Simulation summary

r2SCAN meta-GGA gives Na$_{2}$ScFeO$_{4}$ (P2/m) a volumetric mass density of 3.944 g/cm^3, a mean nearest-neighbour (NN) spacing of 2.155 angstrom, a cell length a of 5.336 angstrom, a unit-cell parameter b of 3.097 angstrom, a lattice parameter c of 5.660 angstrom and an angle between the a and c axes of the conventional cell of 108.4 °.
HSE06 hybrid DFT gives Rb2CsYF6 (Fm-3m) an average volume per atom of 24.4 Å3/atom.
DFT (PBEsol) predicts that Pb$_{3}$GeS$_{2}$SeTe (I4mm) (remark: doubtful: the gap is so narrow that the bands may be inverted) has a hole conductivity effective mass (directional harmonic mean) of 0.317 m_e.
r2SCAN meta-GGA predicts that FeNi$_{5}$ (P4/mmm) has a density of states N(E) averaged over approximately E$_{F}$ ± 0.2 eV of 0.949 states/eV per atom, a spin polarization near E$_{F}$ of -69.83 % and a largest atomic spin magnetic moment of 2.878 μB.
AM05 predicts that Sc$_{2}$C (P$\bar{3}$m1) (at 8 GPa) has a density of states N(E) averaged over approximately E$_{F}$ ± 0.2 eV of 0.845 states/eV per atom and an average electron speed at the Fermi level of 2.038 10⁵ m/s.
LAK gives A15 W (-1.5% uniaxial deformation along [110]) (remark: doubtful) a density of states N(E) averaged over approximately E$_{F}$ ± 0.2 eV of 0.289 states/eV per atom.
DFT (PBEsol) predicts that TlSe-type InGaSe$_{2}$ (biaxially strained by +1.2% in the (001) plane) has a strain energy per atom of 1.314 meV atom⁻¹ and an average of the two in-plane principal stresses (tension taken as positive) of 0.700 GPa.
r2SCAN meta-GGA predicts that HfTa$_{2}$Cu$_{3}$Zn$_{6}$ (Cmm2) has a density of states N(E) averaged over approximately E$_{F}$ ± 0.4 eV of 0.435 states/eV per atom.
DFT (PBEsol) predicts that MoPd3Rh5 (Imm2) has an average volume per atom of 14.0 Å3/atom.
BLYP predicts that Na$_{2}$SiSe$_{3}$ (Cmc2$_{1}$) has a theoretical minimum vertical band gap of 2.451 eV.
HSE06 hybrid DFT predicts that SnGe$_{2}$C$_{3}$Si$_{2}$ (P1) (biaxially strained by +1.2% in the (001) plane) has a theoretical E$_{g}$ of 0.57 eV.
DFT (PBEsol) gives In$_{4}$AlP$_{4}$Sb (Imm2) (biaxially strained by +1.5% in the (001) plane) a median energy of optical excitations of 3.693 eV, a strain energy per atom of 3.019 meV atom⁻¹ and an average of the two in-plane principal stresses (tension taken as positive) of 1.235 GPa.